Task: estimate the HSE06 hybrid DFT result for Sc on Hf's site next to interstitial Cu in monoclinic HfO2 [P21/c].
Answer: binding energy (positive if they attract) (Fermi level at mid-gap) 0.51 eV, binding energy (positive if they attract) (Fermi level at the conduction band's bottom) 0.12 eV and binding energy (positive if they attract) (between neutral defects) 4.95 eV